Calculated properties

1. RbHgUCl6 in P-31c, #163: r2SCAN+rVV10 net spin moment 0.0 μB/atom
2. Ba3CaBi2O9 in Immm, #71: hybrid DFT (HSE06) calculated direct band gap 1.88 eV, calculated band gap with SOC 1.93 eV, calculated lowest direct energy gap with spin–orbit effects 1.93 eV
3. CuMg(SeO4)2 in P21/c, #14: DFT (r2SCAN) distance between the nearest selenium and oxygen atoms 1.63 Å, distance between the nearest copper and oxygen atoms 1.90 Å, distance between the nearest magnesium and oxygen atoms 2.02 Å
4. Ag3SbCl8 in C222, #21: hybrid DFT (HSE06) calculated direct band gap 1.44 eV, calculated band gap with SOC 1.37 eV, calculated lowest direct energy gap with spin–orbit effects 1.44 eV